r2SCAN+D3(BJ)-ATM run on Cd4Hg3Te7 (space group C2), Al substituting for Cd (site 3 of 4), 1 in 8 finished: substitution energy = 1.0 eV
DFT (r2SCAN) run on LuVO4 (lutetium vanadate) (space group Cmcm), Ti on the vanadium site, 1 in 6 finished: substitution energy = 1.4 eV
r2SCAN+rVV10 run on Y9In3N2 (space group P-3m1), Sn on the In site (site 2 of 2), 1 in 6 finished: substitution energy = -0.3 eV
r2SCAN+rVV10 run on Ta2Nb2CrC5 (space group R-3m), Hf on the Ta site, 1 in 8 (remark: doubtful: it includes the strain energy of another functional's geometry) finished: substitution energy = -0.8 eV
HSE06+D3(BJ) run on AsP3 (space group Cm), Sn on the As site, 1 in 12 finished: substitution energy = 0.2 eV
SevenNet-l3i5 (machine-learned potential) run on Nb3CN2 (space group P-6m2), O on the N site (site 2 of 3), 1 in 16 finished: substitution energy = -1.3 eV
r2SCAN-L run on HfV2MoO6 (space group R3), Ta on the vanadium site (site 1 of 2), 1 in 8 (remark: doubtful) finished: substitution energy = -2.9 eV
DFT (r2SCAN) run on Nb2WMo4 (space group R3m), Cr on the Mo site (next to 4 Mo and 4 Nb), 1 in 16 (remark: doubtful: a missing or small moment may come from starting with too little spin, or none) finished: substitution energy = 0.7 eV
hybrid DFT (HSE06) run on Hf3AlN (space group Cmcm), Se on the N site, 1 in 6 finished: substitution energy = 2.9 eV
DFT (PBEsol) run on HfFePtAl (space group F-43m), In substituting for Al, 1 in 8 finished: substitution energy = 1.1 eV
vdW-DF-cx run on CsNaC2 (space group Pbcm), Si on the C site (5-fold site), 1 in 16 (remark: doubtful: it includes the strain energy of another functional's geometry) finished: substitution energy = 1.3 eV
DFT (r2SCAN) run on InGa4Sb5 (space group I-4), Hg substituting for Ga, 1 in 12 finished: substitution energy = 1.0 eV